Simulation summary

HSE06 gives rhombohedral Ba2SbCl in R-3m, #166 a calculated VBM–CBM gap of 1.40 eV.